amorphous-phase InGaZnO4, O atom (bonded to 2 In and 1 Ga; 3.30 Å from the defect) at an O vacancy holding one H (charge -1; as H on metal; the missing O was bonded to 2 Ga and 1 Zn; nearest metals In at 2.0 Å, In at 2.1 Å, In at 2.4 Å, Ga at 2.8 Å and Ga at 3.5 Å) / r2SCAN meta-GGA (remark: such values missed their lab check; a learned potential made the glass; it may ionize in a larger cell; metals trap two of the electrons, and in HSE06 such forms are almost never as stable as charge +1) / quadrupole coupling C_Q of ¹⁷O 5.30 MHz / field-gradient asymmetry η 0.37